Within DFT-r2SCAN, Ni3Sb2Se2 (P-3m1, no. 164) is found to have an ωp,min over all directions of 1.87 eV, a largest plasma energy ħω_p along any direction of 4.34 eV, a vF (rms) of 5.82 10⁵ m/s, a bulk resistivity times mean free path, ρ0λ of 22.1 10⁻¹⁶ Ω m², a ρλ along the best axis of 16.3 10⁻¹⁶ Ω m² and a (ρλ)_max (worst axis) of 76.5 10⁻¹⁶ Ω m².